Simulation summary

With DD-PBE0 on HSE06 geometries, we obtain for interstitial F next to interstitial F in bixbyite In2O3 in Ia-3 (charge -1, spin 1/2, about C1 symmetry, nucleus: In with 6 O at 2.11 to 2.24 Å, 4.64 Å from the atom with the most spin) (remark: the isotropic part lacks core polarization) an isotropic hyperfine coupling constant a<sub>iso</sub> for ¹¹⁵In of -15.7 MHz and a b(¹¹⁵In) (A∥ = a + 2b) of 1.14 MHz.

With r²SCAN on HSE06 geometries, we obtain for N<sub>i</sub> in InGaZnO<sub>4</sub> in P2/m, no. 10 (Ga and Zn ordered in rows, charge +1, spin 1, about Cs symmetry, nucleus: In with 6 O at 2.10 to 2.31 Å, 2.95 Å from the atom with the most spin) (remark: this charge is never the stable one; the isotropic part lacks core polarization) an isotropic hyperfine coupling constant a<sub>iso</sub> for ¹¹⁵In of 26.9 MHz and a b(¹¹⁵In) (A∥ = a + 2b) of 3.70 MHz.

Calculations on In on Si's site next to interstitial Fe in diamond cubic Si in Fd-3m (charge 0, spin 3/2, about C2v symmetry, nucleus: In with 4 Si at 2.51 to 2.62 Å and 1 Fe at 2.74 Å, part of the defect, 2.74 Å from the atom with the most spin) with PBEsol on HSE06 geometries (remark: the isotropic part lacks core polarization) yield an isotropic hyperfine coupling constant a<sub>iso</sub> for ¹¹⁵In of -7.30 MHz and a b(¹¹⁵In) (A∥ = a + 2b) of 19.5 MHz.